Cu(0.15% Zr) with Σ5(310) grain boundaries and 120 nm grain size by PBE segregation energy in McLean's isotherm -> solute remaining in the grains 0.054 at%